compound & symmetry & system & method & result \\
\hline
CoCu & P-6m2 & +1.6% uniaxial strain along [11-20] & PET-OMat-S (machine-learned potential) & total energy per atom referenced to zero strain 1.541 meV per atom; σ (uniaxial, tension positive) 2.631 GPa \\
Sn3GeSi2N8 & Pm & +2.4% biaxial strain in the (001) plane, other dimensions held & DFT-PBEsol & total energy per atom referenced to zero strain 13.91 meV per atom; mean in-plane normal stress in the tension-positive convention 7.016 GPa \\